Calculated properties

HSE06 run on wurtzite Al0.67Sc0.33N alloyed with In at 12.5% of the cation sites, fully relaxed, single Al26Sc16In6N48 SQS finished: vL along c at constant D = 8.02 km s⁻¹
r2SCAN+rVV10 run on wurtzite GaN alloyed with Sc at 41.7% of the cation sites, (0001) film, biaxial strain ε = -1%, one quasi-random cation arrangement in a Ga28Sc20N48 cell (remark: not checked against measurements) finished: vL along c at constant D = 7.12 km s⁻¹
LDA run on wurtzite GaN with Sr on 4.17% of the cation sites and Zr on 4.17% of the cation sites, stress-free, one quasi-random Ga44Sr2Zr2N48 cell (remark: not checked against measurements) finished: vL along c at constant D = 7.53 km s⁻¹
LDA run on wurtzite GaN with Yb on 33.3% of the cation sites, stress-free, one quasi-random Ga32Yb16N48 cell (remark: not checked against measurements) finished: vL along c at constant D = 5.66 km s⁻¹
r2SCAN run on wurtzite-type GaN with magnesium substituted on 8.33% and zirconium on 8.33% of the cation sites, (0001) film, biaxial strain ε = 0%, one quasi-random cation arrangement in a Ga40Mg4Zr4N48 cell (remark: not checked against measurements) finished: vL along c at constant D = 7.60 km s⁻¹
PBEsol run on wurtzite Al0.67Sc0.33N with 8.33% Mg on the cation sublattice and 8.33% O on the anion sublattice, fully relaxed, single Al28Sc16Mg4N44O4 SQS finished: vL along c at constant D = 8.23 km s⁻¹
r2SCAN+rVV10 run on wurtzite GaN alloyed with Y at 16.7% of the cation sites, (0001) film, biaxial strain ε = 0%, one quasi-random cation arrangement in a Ga40Y8N48 cell (remark: not checked against measurements) finished: vL along c at constant D = 7.14 km s⁻¹
PBEsol run on wurtzite-type AlN, (0001)-oriented film, 0% biaxial strain (remark: not checked against measurements) finished: vL along c at constant D = 10.84 km s⁻¹